DFT results

β-Sn3N4 [P63/m], (0001) surface, 3.4 Å film
functional: PBEsol
surface energy per unit area: 0.9 J/m^2

Ir4Cd(10-11) [R-3m], film thickness 7.1 Å
functional: PBEsol
surface energy per unit area: 2.5 J/m^2

zinc-blende InP [F-43m], (110) surface, 12.6 Å film
functional: WC
remark: doubtful: it includes the strain energy of another functional's geometry
surface energy per unit area: 0.7 J/m^2
observed: surface energy = 0.86 J/m² ((110) face, fracture surface energy)

Cu2Ni3Sn2 [C2/m], (001) surface, 14.5 Å film
functional: MACE-MPA-0 (machine-learned potential)
surface energy per unit area: 1.0 J/m^2

TiNbSi4(110) [F222], film thickness 8.3 Å
functional: r2SCAN
surface energy per unit area: 2.5 J/m^2

W6C5(010) [C2/m], film thickness 9.1 Å
functional: PET-MAD-S 1.6 (machine-learned potential)
surface energy per unit area: 2.9 J/m^2

SnSi2CGe2 [Cm], (010) surface, 3.7 Å film
functional: r2SCAN
remark: doubtful: it includes the strain energy of another functional's geometry
surface energy per unit area: 0.7 J/m^2

TiVCN(110) [P4/mmm], film thickness 8.3 Å
functional: r2SCAN
surface energy per unit area: 1.4 J/m^2

HfZrN2 [P-6m2], (11-20) surface, 9.5 Å film
functional: PET-OMat-S (machine-learned potential)
surface energy per unit area: 1.9 J/m^2

OsSbSe [P21/c], (001) surface, 11.8 Å film
functional: r2SCAN
remark: doubtful: it includes the strain energy of another functional's geometry
surface energy per unit area: 1.3 J/m^2

zinc-blende BP [F-43m], (110) surface, 11.2 Å film
functional: PBEsol
surface energy per unit area: 2.2 J/m^2

TlAlPAs(11-20) [P3m1], film thickness 6.2 Å
functional: PBEsol
surface energy per unit area: 0.5 J/m^2

W2MoSi6 [Fmmm], (100) surface, 9.1 Å film
functional: PBE
surface energy per unit area: 2.2 J/m^2

Pb3S2Se(10-10) [P-3m1], film thickness 7.3 Å
functional: TPSS
remark: doubtful: it includes the strain energy of another functional's geometry
surface energy per unit area: 0.4 J/m^2

TaWMo(100) [Fmm2], film thickness 4.8 Å
functional: PET-OMAD-S (machine-learned potential)
surface energy per unit area: 3.6 J/m^2

RuB2 (ruthenium diboride) [Pmmn], (100) slab, film thickness 4.3 Å
functional: PET-OMAD-S (machine-learned potential)
surface energy per unit area: 2.9 J/m^2

KCaCO3F(11-20) [P-6m2], film thickness 5.2 Å
functional: MACE-MPA-0 (machine-learned potential)
surface energy per unit area: 0.5 J/m^2

ordered GeS0.2Te0.8(010) [Cm], film thickness 4.1 Å
functional: MACE-MPA-0 (machine-learned potential)
surface energy per unit area: 0.2 J/m^2

beta-yttrium pyrosilicate(110) [C2/m], film thickness 5.4 Å
functional: PBEsol
surface energy per unit area: 1.1 J/m^2

Li2PtSb(110) [F-43m], film thickness 13.5 Å
functional: MACE-MPA-0 (machine-learned potential)
surface energy per unit area: 0.6 J/m^2

HfTi2N3(110) [I4/mmm], film thickness 4.3 Å
functional: PBE
remark: doubtful: it includes the strain energy of another functional's geometry
surface energy per unit area: 1.3 J/m^2

FePd (iron palladium) [R-3m], (11-20) slab, film thickness 4.1 Å
functional: PET-OMat-S (machine-learned potential)
surface energy per unit area: 1.7 J/m^2

Pd [Fm-3m], (111) surface, 8.9 Å film
functional: MACE-MPA-0 (machine-learned potential)
surface energy per unit area: 1.3 J/m^2
observed: Pd (fcc, Fm-3m): mean surface energy = 2.1 J/m²

HfTiSe4 [I41/amd], (110) surface, 6.2 Å film
functional: PBEsol
surface energy per unit area: 0.2 J/m^2